Relaxed structures from a DFT study of the step WF6 → WF5* + F* on bare Ru(0001)

They can include metastable forms, forms that only their symmetry keeps from distorting, and reference structures, such as a clean host or a free molecule. Many lattices were held, and may come from another functional. Learned potentials proposed many of the starting structures, and made any amorphous part.

A slab (6 F, 64 Ru and 1 W atoms), relaxed in r2SCAN+rVV10 with the first 32 atoms held:
71
Lattice="10.788 0 0 -5.394 9.3427 0 0 0 20" pbc="T T F"
Ru 0 1.557 4.75
Ru 2.697 1.557 4.75
Ru 5.394 1.557 4.75
Ru 8.091 1.557 4.75
Ru -1.348 3.893 4.75
Ru 1.349 3.893 4.75
Ru 4.046 3.893 4.75
Ru 6.743 3.893 4.75
Ru -2.697 6.229 4.75
Ru 0 6.229 4.75
Ru 2.697 6.229 4.75
Ru 5.394 6.229 4.75
Ru -4.045 8.564 4.75
Ru -1.348 8.564 4.75
Ru 1.349 8.564 4.75
Ru 4.046 8.564 4.75
Ru 1.349 0.779 6.876
Ru 4.045 0.779 6.876
Ru 6.743 0.779 6.876
Ru 9.44 0.779 6.876
Ru 0 3.114 6.876
Ru 2.697 3.114 6.876
Ru 5.394 3.114 6.876
Ru 8.091 3.114 6.876
Ru -1.348 5.45 6.876
Ru 1.349 5.45 6.876
Ru 4.046 5.45 6.876
Ru 6.743 5.45 6.876
Ru -2.697 7.786 6.876
Ru 0 7.786 6.876
Ru 2.697 7.786 6.876
Ru 5.394 7.786 6.876
Ru 0.018 1.55 9.025
Ru 2.703 1.554 9.013
Ru 5.404 1.55 9.006
Ru 8.099 1.551 9.006
Ru -1.337 3.873 8.96
Ru 1.35 3.886 9.016
Ru 4.048 3.885 9.014
Ru 6.755 3.894 9.004
Ru -2.7 6.235 8.96
Ru 0.015 6.229 8.984
Ru 2.706 6.227 8.992
Ru 5.405 6.216 8.996
Ru -4.029 8.567 9.044
Ru -1.344 8.552 9.024
Ru 1.357 8.565 9.017
Ru 4.053 8.571 9.006
Ru 6.752 0.797 11.042
Ru 9.44 0.803 11.046
Ru 2.716 3.087 11.05
Ru 5.397 3.099 11.049
Ru 8.076 3.107 11.04
Ru 6.757 5.417 11.036
Ru 4.057 5.465 11.04
Ru 2.751 7.8 11.045
Ru 5.379 7.776 11.045
Ru 1.37 0.795 11.057
Ru 4.049 0.804 11.051
Ru -0.016 3.106 11.098
Ru -1.396 5.415 11.057
Ru 1.39 5.436 11.059
Ru -2.687 7.771 11.099
Ru 0.022 7.837 11.073
F 3.988 7.012 12.691
F 1.188 5.559 13.245
F -0.378 3.793 13.282
W -0.774 5.773 13.264
F -2.311 7.101 13.264
F 0.004 7.576 13.283
F -1.893 5.131 14.59

A slab (6 F, 64 Ru and 1 W atoms), relaxed in rev-vdW-DF2 with the first 32 atoms held:
71
Lattice="10.788 0 0 -5.394 9.3427 0 0 0 20" pbc="T T F"
Ru 0 1.557 4.75
Ru 2.697 1.557 4.75
Ru 5.394 1.557 4.75
Ru 8.091 1.557 4.75
Ru -1.348 3.893 4.75
Ru 1.349 3.893 4.75
Ru 4.046 3.893 4.75
Ru 6.743 3.893 4.75
Ru -2.697 6.229 4.75
Ru 0 6.229 4.75
Ru 2.697 6.229 4.75
Ru 5.394 6.229 4.75
Ru -4.045 8.564 4.75
Ru -1.348 8.564 4.75
Ru 1.349 8.564 4.75
Ru 4.046 8.564 4.75
Ru 1.349 0.779 6.876
Ru 4.045 0.779 6.876
Ru 6.743 0.779 6.876
Ru 9.44 0.779 6.876
Ru 0 3.114 6.876
Ru 2.697 3.114 6.876
Ru 5.394 3.114 6.876
Ru 8.091 3.114 6.876
Ru -1.348 5.45 6.876
Ru 1.349 5.45 6.876
Ru 4.046 5.45 6.876
Ru 6.743 5.45 6.876
Ru -2.697 7.786 6.876
Ru 0 7.786 6.876
Ru 2.697 7.786 6.876
Ru 5.394 7.786 6.876
Ru 0.015 1.551 9.03
Ru 2.702 1.555 9.016
Ru 5.402 1.551 9.009
Ru 8.097 1.551 9.009
Ru -1.339 3.875 8.968
Ru 1.35 3.888 9.023
Ru 4.046 3.887 9.019
Ru 6.754 3.895 9.007
Ru -2.702 6.234 8.967
Ru 0.014 6.229 8.993
Ru 2.704 6.227 8.999
Ru 5.405 6.217 9.001
Ru -4.032 8.568 9.049
Ru -1.345 8.553 9.029
Ru 1.355 8.565 9.025
Ru 4.052 8.572 9.011
Ru 1.368 0.794 11.072
Ru 4.049 0.804 11.066
Ru 6.75 0.796 11.057
Ru 9.438 0.804 11.061
Ru -0.016 3.106 11.111
Ru 2.715 3.089 11.065
Ru 5.396 3.102 11.063
Ru 8.075 3.107 11.055
Ru -1.395 5.417 11.068
Ru 1.389 5.435 11.078
Ru 6.755 5.416 11.052
Ru 4.058 5.459 11.055
Ru -2.69 7.772 11.111
Ru 0.021 7.836 11.089
Ru 2.746 7.804 11.061
Ru 5.382 7.778 11.06
F 3.994 7.017 12.715
F -0.375 3.784 13.299
F 1.212 5.558 13.275
W -0.763 5.781 13.292
F -2.316 7.118 13.277
F 0.018 7.596 13.315
F -1.9 5.135 14.615

A slab (6 F, 64 Ru and 1 W atoms), relaxed in PBEsol with the first 32 atoms held:
71
Lattice="10.788 0 0 -5.394 9.3427 0 0 0 20" pbc="T T F"
Ru 0 1.557 4.75
Ru 2.697 1.557 4.75
Ru 5.394 1.557 4.75
Ru 8.091 1.557 4.75
Ru -1.348 3.893 4.75
Ru 1.349 3.893 4.75
Ru 4.046 3.893 4.75
Ru 6.743 3.893 4.75
Ru -2.697 6.229 4.75
Ru 0 6.229 4.75
Ru 2.697 6.229 4.75
Ru 5.394 6.229 4.75
Ru -4.045 8.564 4.75
Ru -1.348 8.564 4.75
Ru 1.349 8.564 4.75
Ru 4.046 8.564 4.75
Ru 1.349 0.779 6.876
Ru 4.045 0.779 6.876
Ru 6.743 0.779 6.876
Ru 9.44 0.779 6.876
Ru 0 3.114 6.876
Ru 2.697 3.114 6.876
Ru 5.394 3.114 6.876
Ru 8.091 3.114 6.876
Ru -1.348 5.45 6.876
Ru 1.349 5.45 6.876
Ru 4.046 5.45 6.876
Ru 6.743 5.45 6.876
Ru -2.697 7.786 6.876
Ru 0 7.786 6.876
Ru 2.697 7.786 6.876
Ru 5.394 7.786 6.876
Ru -1.337 3.87 8.944
Ru -2.705 6.236 8.944
Ru 0.017 1.551 9.005
Ru 2.702 1.554 8.99
Ru 5.402 1.55 8.984
Ru 8.097 1.551 8.983
Ru 1.35 3.888 9
Ru 4.047 3.887 8.995
Ru 6.753 3.894 8.981
Ru 0.015 6.23 8.969
Ru 2.702 6.227 8.974
Ru 5.405 6.217 8.974
Ru -4.031 8.568 9.024
Ru -1.344 8.552 9.005
Ru 1.355 8.563 9.001
Ru 4.053 8.573 8.984
Ru 1.371 0.797 11.021
Ru 4.049 0.807 11.014
Ru 6.749 0.799 11.006
Ru 9.439 0.806 11.008
Ru 2.717 3.085 11.014
Ru 5.399 3.099 11.011
Ru 8.073 3.108 11.002
Ru -1.404 5.41 10.997
Ru 1.392 5.434 11.036
Ru 6.756 5.413 10.999
Ru 4.058 5.469 11.004
Ru 0.02 7.839 11.048
Ru 2.757 7.802 11.007
Ru 5.375 7.775 11.007
Ru -0.016 3.109 11.063
Ru -2.684 7.769 11.064
F 4.002 7.024 12.641
F -0.345 3.822 13.221
F 1.245 5.579 13.199
W -0.715 5.808 13.199
F -2.264 7.129 13.2
F 0.057 7.612 13.238
F -1.802 5.193 14.564
